vdW-DF-C09 run on SnHfS2Se2, two-dimensional (2D) nanosheet, -1.6% biaxial strain in its plane finished: work function = 6.00 eV
AM05 run on CuC2N2Se2, two-dimensional (2D) nanosheet, on the lattice of CuC2N2S2 finished: work function = 5.39 eV
PBE run on TaMoTe4, sheet finished: work function = 4.97 eV
PBE run on VWSe2Te2, two-dimensional (2D) nanosheet (remark: doubtful) finished: work function = 4.58 eV
WC run on Sn2ZrHfTe8, two-dimensional (2D) nanosheet finished: work function = 5.10 eV
LDA run on TaS2, two-dimensional (2D) nanosheet, -1.6% biaxial strain in its plane finished: work function = 6.01 eV
LDA run on ReSSe, two-dimensional (2D) nanosheet (remark: doubtful) finished: work function = 4.27 eV
PBE run on TeMoO6, two-dimensional (2D) nanosheet, on the lattice of WMoO6 (remark: doubtful) finished: work function = 9.38 eV